Computed values

When hexagonal AsGe<sub>2</sub>Li<sub>3</sub>Sc<sub>3</sub> (space group P-62m) is calculated with PBEsol, the theoretical density is 4.09 g/cm^3 and the DOS(E<sub>F</sub>) is 0.74 per eV per atom.